Simulation summary

* calcium zirconium trioxide [R-3]: HSE06 elastic constant C33 181.1 GPa, elastic constant C44 58.04 GPa, Hill-averaged Poisson ratio 0.298, v_L (polycrystal) 7.138 km/s, transverse acoustic velocity v_T in polycrystalline form 3.829 km/s, elastic-constant Debye temperature T_D 532.8 K
* Hf3CuAl3Si2 [P-62m]: PBEsol elastic constant C33 220.9 GPa, elastic constant C44 111.9 GPa, Hill-averaged Poisson ratio 0.263, v_L (polycrystal) 5.387 km/s, transverse acoustic velocity v_T in polycrystalline form 3.054 km/s, elastic-constant Debye temperature T_D 401.9 K
* YZnNiGe2 [I-4m2]: PBEsol elastic constant C33 198.9 GPa, elastic constant C44 59.47 GPa, Hill-averaged Poisson ratio 0.286, v_L (polycrystal) 5.107 km/s, transverse acoustic velocity v_T in polycrystalline form 2.797 km/s, elastic-constant Debye temperature T_D 365.4 K
* Nb3SnS8 [P-3m1]: HSE06+D3(BJ) elastic constant C33 60.63 GPa, elastic constant C44 22.44 GPa, maximum zone-centre phonon frequency ω_max of the modelled cell 361.2 cm⁻¹, Hill-averaged Poisson ratio 0.167
* TiRhZn [P4mm]: PBEsol elastic constant C33 206.2 GPa, elastic constant C44 78.91 GPa, Drude plasma energy ħω_p averaged over directions 2.870 eV, basal-plane Drude plasma energy ħω_p 3.426 eV, unscreened plasma frequency along c 1.111 eV, ρ_0λ averaged over transport directions 20.77 10⁻¹⁶ Ω m²
* TiMo2N [P4/nmm]: PBEsol elastic constant C33 509.3 GPa, elastic constant C44 99.83 GPa, Hill-averaged Poisson ratio 0.293, v_L (polycrystal) 7.166 km/s, transverse acoustic velocity v_T in polycrystalline form 3.879 km/s, elastic-constant Debye temperature T_D 555.0 K
* CaTl2O2 [R-3m]: rev-vdW-DF2 elastic constant C33 41.16 GPa, elastic constant C44 12.17 GPa, Hill-averaged Poisson ratio 0.270
* Al6WO12 [R-3]: PBEsol elastic constant C33 360.4 GPa, elastic constant C44 145.2 GPa, Hill-averaged Poisson ratio 0.279, v_L (polycrystal) 8.635 km/s, transverse acoustic velocity v_T in polycrystalline form 4.779 km/s, elastic-constant Debye temperature T_D 759.5 K
* ZnHfN2 [R-3m]: LDA elastic constant C33 366.1 GPa, elastic constant C44 39.68 GPa, Hill-averaged Poisson ratio 0.343
* Sn2PbSi [I-42d]: LDA elastic constant C33 79.56 GPa, elastic constant C44 38.77 GPa, maximum zone-centre phonon frequency ω_max of the modelled cell 335.4 cm⁻¹, Hill-averaged Poisson ratio 0.247, v_L (polycrystal) 3.740 km/s, transverse acoustic velocity v_T in polycrystalline form 2.168 km/s
* TiNbCoAl5 [P4/mmm]: PBEsol elastic constant C33 230.9 GPa, elastic constant C44 96.04 GPa, Hill-averaged Poisson ratio 0.249, v_L (polycrystal) 7.197 km/s, transverse acoustic velocity v_T in polycrystalline form 4.162 km/s, elastic-constant Debye temperature T_D 559.7 K
* La2Ni3Si [P-6m2]: PBEsol elastic constant C33 124.2 GPa, elastic constant C44 31.95 GPa, Drude plasma energy ħω_p averaged over directions 2.925 eV, basal-plane Drude plasma energy ħω_p 3.166 eV, unscreened plasma frequency along c 2.373 eV, ρ_0λ averaged over transport directions 19.11 10⁻¹⁶ Ω m²